DFT results

Cd<sub>3</sub>Zn<sub>3</sub>Se<sub>2</sub>Te<sub>4</sub> (Cm, #8); LDA (remark: doubtful: it includes the strain energy of another functional's geometry); formation energy from the elements: -0.40 eV atom⁻¹
HfNb<sub>3</sub>CN<sub>2</sub> (Imm2, #44); MACE-MPA-0 (machine-learned potential); formation energy from the elements: -0.95 eV atom⁻¹
PbCdSnS<sub>3</sub> (P3m1, #156); RPA@r2SCAN; formation energy from the elements: -0.64 eV atom⁻¹
TaWMo<sub>4</sub> (Cmmm, #65); r2SCAN; formation energy from the elements: -0.10 eV atom⁻¹